Simulation summary

| Formula | Symmetry | Functional | Volume [Å3/atom] |
|---|---|---|---|
| Al7MoPt3W | No. 149 | MACE-MPA-0 (machine-learned potential) | 15.1 |